Calculated properties

We ran r2SCAN+rVV10//rev-vdW-DF2 on SiH2I adsorbed on Si-terminated IrSi(011) (axes b < a < c) precovered with 7.6 Si per nm² (1.57 nm² cell) (remark: the same calculation in rev-vdW-DF2 missed its lab check on clean surfaces; an adsorbed state may be short-lived) and found that its change in adsorbate binding energy from the clean surface (positive = weakened, negative = strengthened) is 1.18 eV.

We ran RPBE on rescaled r2SCAN geometries on a free-standing 0.66 nm thick (100) film of CoSi (cobalt monosilicide) (P2$_{1}$3) (12 at. layers, each face Co/Si-term. and cut 0.87 Å above next Co/Si layer, ordered Cl(ads) on top face, 5.2 at./nm², T = 300 K, I ∥ lower-conductance in-plane <100>) (remark: not checked against measurements; a lower magnetic state may have been missed; functionals differ widely on its moments) and found that its ballistic conductance per unit width for a Fermi level shift of -0.2 eV is 1.70 G₀/nm, its ballistic conductance per unit width for a Fermi level shift of -0.1 eV is 1.44 G₀/nm, its ballistic conductance per unit width for a Fermi level shift of +0.1 eV is 2.40 G₀/nm and its ballistic conductance per unit width for a Fermi level shift of +0.2 eV is 2.32 G₀/nm.

When an ordered monolayer of the aminosilane C10H17NSi (O-H* + R-SiMe2(NMe2) → O-SiMe2R* + HNMe2, R = phenyl) on Si(111), with one OH on each top Si atom is calculated with r2SCAN+rVV10 on rev-vdW-DF2 geometries (remark: this kind of calculation missed its lab check; at one density or more, includes a rearrangement of the surface), the surface density that minimises the energy per adsorbed molecule (2.23, 2.61 and 3.13 compared) is 2.23 molecules/nm².

When the gas-phase oxidative addition WCp2 + N2H4 → W(NH2)2Cp2 is calculated with r2SCAN-D4 on a saddle from the learned potential OrbMol-v2 (remark: not checked against measurements; DFT didn't confirm this saddle; strong spin-orbit coupling is left out), the electronic energy change from the separated reactants to the transition structure on the singlet potential energy surface is 133.0 kJ/mol and the relative electronic energy of the TS, triplet path, referenced to infinitely separated reactants is 157.1 kJ/mol.